Crystal, Theory, Ramsey time T2* [µs], Hahn-echo time T2 [ms]
"NV⁻ in diamond with side Si at (−1, −1, 0)% strain, 0.56% ¹³C and 10% ²⁹Si", r2SCAN hyperfine tensors in a cluster-correlation expansion, 2.99, 1.71